Computed values

amorphous phase of In-Ga-Zn-O with 1:4:1 cation stoichiometry, O atom (bonded to 3 Ga; 3.19 Å from the defect) at an O vacancy holding two H (charge 0; as two H on metals; the missing O was bonded to 3 Ga and 1 Zn; nearest metals Ga at 1.7 Å, Ga at 2.0 Å, Ga at 2.4 Å, Zn at 2.7 Å and Ga at 3.5 Å)
functional: HSE06 on r2SCAN geometries
remark: such values missed their lab check; a learned potential made the glass
C_Q(¹⁷O): 6.14 MHz

amorphous In-Ga oxide (In:Ga = 1:2), O atom (bonded to 2 In and 2 Ga; 2.80 Å from the defect) at an O vacancy holding two H (charge 0; as two H on metals; the missing O was bonded to 3 Ga; nearest metals Ga at 1.9 Å, Ga at 2.3 Å, Ga at 2.4 Å, Ga at 2.9 Å and Ga at 3.0 Å)
functional: HSE06 on r2SCAN geometries
remark: such values missed their lab check; a learned potential made the glass
C_Q(¹⁷O): 4.37 MHz

amorphous phase of In-Ga-Zn-O with 3:1:2 cation stoichiometry, O atom (bonded to 2 In and 1 Ga; to 3 In and 1 Ga without the defect; 2.49 Å from the defect) at an O vacancy with one H 2.8 Å away (charge -1; as H on metal; the missing O was bonded to 1 In, 1 Ga and 2 Zn; the metals nearest to the vacant site are Ga at 1.5 Å, In at 1.8 Å, Zn at 2.7 Å, Zn at 2.9 Å and Zn at 3.0 Å)
functional: DFT (r2SCAN)
remark: such values missed their lab check; a learned potential made the glass; it may ionize in a larger cell; metals trap two of the electrons, and in HSE06 such forms are almost never as stable as charge +1
C_Q(¹⁷O): -3.24 MHz
electric-field-gradient (EFG) asymmetry η: 0.58

amorphous phase of In-Ga-Zn-O with 1:2:1 cation stoichiometry, O atom (bonded to 2 Ga and 1 Zn; 2.82 Å from the defect) at an O vacancy holding one H (charge +1; as H on metal; the missing O was bonded to 1 In, 1 Ga and 1 Zn; nearest metals Ga at 1.8 Å, Zn at 2.3 Å, In at 2.6 Å, Ga at 3.2 Å and Zn at 3.3 Å)
functional: LAK on r2SCAN geometries
remark: such values missed their lab check; a learned potential made the glass; the sign means little, as η is near 1
C_Q(¹⁷O): -3.77 MHz

amorphous phase of In-Ga-Zn-O with 2:1:2 cation stoichiometry, O atom (bonded to 2 In and 1 Zn; 3.93 Å from the defect) at interstitial H (charge +1; as a hydroxyl; nearest metals In at 2.6 Å, In at 2.7 Å, Ga at 2.7 Å, In at 2.8 Å and In at 3.0 Å)
functional: DFT (r2SCAN)
remark: such values missed their lab check; a learned potential made the glass
C_Q(¹⁷O): 5.11 MHz
electric-field-gradient (EFG) asymmetry η: 0.55

low-density a-InGaZnO4 (ρ = 5.24 g/cm³), O atom (bonded to 1 In and 2 Ga; 3.00 Å from the defect) at an O vacancy holding one H (charge -1; as H on metal; the missing O was bonded to 1 In, 1 Ga and 1 Zn; nearest metals Ga at 1.5 Å, Zn at 1.7 Å, In at 2.3 Å, Zn at 3.0 Å and Zn at 3.3 Å)
functional: DFT (r2SCAN)
remark: such values missed their lab check; a learned potential made the glass; it may ionize in a larger cell; metals trap two of the electrons, and in HSE06 such forms are almost never as stable as charge +1
C_Q(¹⁷O): 5.04 MHz
electric-field-gradient (EFG) asymmetry η: 0.56

amorphous In-Ga-Zn oxide (In:Ga:Zn = 10:1:1), O atom (bonded to 2 In and 1 Ga at 1.84 to 2.15 Å), defect-free, quenched sample 7
functional: HSE06 on r2SCAN geometries
remark: such values missed their lab check; a learned potential made the glass
C_Q(¹⁷O): 5.27 MHz

amorphous In-Ga-Zn oxide (In:Ga:Zn = 1:3:2), O atom (bonded to 1 In, 1 Ga and 2 Zn; 2.63 Å from the defect) at interstitial H (charge -1; as H on metal; nearest metals Ga at 1.8 Å, In at 2.1 Å, Ga at 2.5 Å, Zn at 2.6 Å and Ga at 2.6 Å)
functional: LAK on r2SCAN geometries
remark: such values missed their lab check; a learned potential made the glass; usually not the lowest form at this charge
C_Q(¹⁷O): 1.76 MHz

amorphous phase of In-Ga-Zn-O with 3:2:1 cation stoichiometry, O atom (bonded to 2 In and 2 Zn; 2.51 Å from the defect) at interstitial H (charge -1; as H on metal; nearest metals Zn at 1.8 Å, In at 1.9 Å, Ga at 2.6 Å, Ga at 3.0 Å and In at 3.0 Å)
functional: HSE06 on r2SCAN geometries
remark: such values missed their lab check; a learned potential made the glass; usually not the lowest form at this charge
C_Q(¹⁷O): -2.65 MHz

amorphous phase of In-Ga-Zn-O with 1:1:2 cation stoichiometry, O atom (bonded to 1 In and 2 Ga; to 1 In, 1 Ga and 1 Zn without the defect; 2.48 Å from the defect) at interstitial H (charge -1; as H on metal; nearest metals Zn at 1.6 Å, In at 1.9 Å, Ga at 2.5 Å, Ga at 3.0 Å and Ga at 3.4 Å)
functional: LAK on r2SCAN geometries
remark: such values missed their lab check; a learned potential made the glass; usually not the lowest form at this charge; includes a lasting rearrangement of the glass
C_Q(¹⁷O): 4.90 MHz

amorphous phase of In-Ga-Zn-O with 1:3:6 cation stoichiometry, O atom (bonded to 2 Ga and 1 Zn; 3.61 Å from the defect) at interstitial H (charge +1; as a hydroxyl; nearest metals Zn at 2.5 Å, Ga at 2.7 Å, In at 2.8 Å, Zn at 3.0 Å and Zn at 3.1 Å)
functional: HSE06 on r2SCAN geometries
remark: such values missed their lab check; a learned potential made the glass
C_Q(¹⁷O): 6.09 MHz

amorphous Ga-Zn-O with Ga:Zn = 5:1, O atom (bonded to 2 Ga and 2 Zn at 1.96 to 2.07 Å), defect-free, quenched sample 4
functional: DFT (r2SCAN)
remark: such values missed their lab check; a learned potential made the glass; the sign means little, as η is near 1
C_Q(¹⁷O): -1.92 MHz
electric-field-gradient (EFG) asymmetry η: 0.96

amorphous phase of In-Ga-Zn-O with 5:1:6 cation stoichiometry, O atom (bonded to 2 In and 2 Zn; 3.95 Å from the defect) at interstitial H (charge -1; as H on metal; nearest metals In at 1.8 Å, In at 1.9 Å, In at 2.8 Å, Ga at 3.1 Å and In at 3.5 Å)
functional: DFT (r2SCAN)
remark: such values missed their lab check; a learned potential made the glass; usually not the lowest form at this charge; includes a lasting rearrangement of the glass; the sign means little, as η is near 1
C_Q(¹⁷O): 2.55 MHz
electric-field-gradient (EFG) asymmetry η: 0.93

amorphous Ga-Zn-O with Ga:Zn = 1:2, O atom (bonded to 1 Ga and 3 Zn; to 1 Ga and 2 Zn without the defect; 3.88 Å from the defect) at interstitial H (charge +1; as a hydroxyl; nearest metals Zn at 2.3 Å, Zn at 2.5 Å, Ga at 2.6 Å, Zn at 2.8 Å and Zn at 2.9 Å)
functional: DFT (r2SCAN)
remark: such values missed their lab check; a learned potential made the glass
C_Q(¹⁷O): -2.57 MHz
electric-field-gradient (EFG) asymmetry η: 0.25

amorphous Ga-Zn-O with Ga:Zn = 2:1, O atom (bonded to 2 Ga and 1 Zn; 2.91 Å from the defect) at interstitial H (charge -1; as H on metal; nearest metals Ga at 1.5 Å, Ga at 2.6 Å, Ga at 2.8 Å, Ga at 3.1 Å and Zn at 3.1 Å)
functional: HSE06 on r2SCAN geometries
remark: such values missed their lab check; a learned potential made the glass; usually not the lowest form at this charge; includes a lasting rearrangement of the glass
C_Q(¹⁷O): 5.25 MHz

amorphous phase of In-Ga-Zn-O with 2:1:1 cation stoichiometry, O atom (bonded to 2 In and 1 Ga; to 3 In and 1 Ga without the defect; 3.26 Å from the defect) at an O vacancy holding one H (charge -1; as H on metal; the missing O was bonded to 1 In, 2 Ga and 1 Zn; nearest metals Ga at 1.6 Å, Ga at 1.6 Å, Zn at 2.1 Å, In at 2.1 Å and In at 3.7 Å)
functional: LAK on r2SCAN geometries
remark: such values missed their lab check; a learned potential made the glass; it may ionize in a larger cell; metals trap two of the electrons, and in HSE06 such forms are almost never as stable as charge +1
C_Q(¹⁷O): 3.66 MHz